DFT results

1. NaLi2BiCl6 (R3): TASK electron effective mass 1.92 m_e